r²SCAN gives GaSb [F-43m] (under a constant hydrostatic pressure of 4 GPa, in shear on (111) along [11-2], other stresses relaxed, stress and strain counted from the hydrostatic state) an interatomic distance of the most elongated Ga-Sb neighbor pair at 0% applied shear strain of 2.600 Å, an interatomic distance of the most elongated Ga-Sb neighbor pair at 1.4% applied shear strain of 2.602 Å, an interatomic distance of the most elongated Ga-Sb neighbor pair at 3.5% applied shear strain of 2.606 Å, an interatomic distance of the most elongated Ga-Sb neighbor pair at 7% applied shear strain of 2.613 Å, an interatomic distance of the most elongated Ga-Sb neighbor pair at 10.5% applied shear strain of 2.619 Å and an interatomic distance of the most elongated Ga-Sb neighbor pair at 14% applied shear strain of 2.626 Å.